[GGA-PBEsol] orthorhombic RuCo2IrRh2Al6 (Pmm2), 50% unlike-species pairs, Pmm2 ordering: average volume per atom = 12.6 Å3/atom
[MVS] SnZnS2 (P63mc): CBM effective mass = 0.49 m₀
[HSE06] cubic CaZrPb2O6 (F-43m): average volume per atom = 14.4 Å3/atom
[LDA] tetragonal Pd15AgSn4 (P4/mmm) (remark: doubtful: it includes the strain energy of another functional's geometry): formation energy per atom = -0.39 eV atom⁻¹
[GGA-PBEsol] orthorhombic ZrTi2C3 (Immm): formation energy per atom = -0.85 eV atom⁻¹
[BEEF-vdW] IrCo4Ni2 (R3m), -3% biaxial strain in the (0001) plane, other dimensions held: calculated band-gap energy = 0.00 eV
[rev-vdW-DF2] Si3N (Cmmm), at 4.5 GPa: average volume per atom = 21.7 Å3/atom
[GGA-PBEsol] Ag2Al2SeS3 (C2): calculated band-gap energy = 1.63 eV
[LDA] trigonal BeZn5S4Te2 (P3m1): calculated minimum direct band gap = 0.145 eV
[r²SCAN] RbCd2Zn2As3 (P-4m2), on the lattice of RbMg2Zn2As3: calculated minimum direct band gap = 0.694 eV
[HSE06] trigonal HfMo3Se2Te6 (P3m1), under uniaxial strain of +2.4% in the [0001] direction, other dimensions fixed: DOS near E_F (about ±0.4 eV) = 0.128 states/eV per atom
[HSE06] tetragonal Rb2CaCl2Br2 (I4/mmm) (remark: doubtful: it includes the strain energy of another functional's geometry): formation energy per atom = -2.20 eV atom⁻¹
[LDA] FeRh3Ni3 (I4mm): magnetic moment = 0.47 μ_B/atom
[SG4] Cu2ZnSnS4 (I-4), -3.6% uniaxial strain along [110]: strain energy per atom = 6.755 meV per atom, applied uniaxial stress (σ > 0 for tension) = -2.980 GPa
[HSE06+D3(BJ)] triclinic C18H10Cl2 (P-1), at 2 GPa (remark: doubtful): CBM effective mass = 3.75 m₀
[rev-vdW-DF2] trigonal TiMo2S8 (P-3m1), at 3 GPa: average volume per atom = 19.5 Å3/atom
[HLE17] monoclinic CoNi4Cu3 (P2/m): DOS near E_F (about ±0.2 eV) = 0.743 states/eV per atom, spin polarization near E_F = -60.96 %, highest spin magnetic moment among all atomic sites = 1.840 μB
[HSEsol] NiPS3 (C2/m): magnetic moment = 0.00 μ_B/atom
[r²SCAN] rhombohedral ScInS2 (R3m): average volume per atom = 22.7 Å3/atom
[GGA-PBEsol] monoclinic MnTiVO4 (Cm) (remark: not the ground state): magnetic moment = 0.89 μ_B/atom
[GGA-PBEsol] trigonal SrTa2O6 (P-31m): CBM effective mass = 1.40 m₀
[BEEF-vdW] orthorhombic TaSi3C4 (Amm2), at 6 GPa: calculated band-gap energy = 0.00 eV
[OFR2] tetragonal Sr2CuO2ClI (I4mm): DOS near E_F (about ±0.2 eV) = 0.127 states/eV per atom
[LDA] monoclinic Zn4SnTe4Se (Cm): calculated minimum direct band gap = 1.288 eV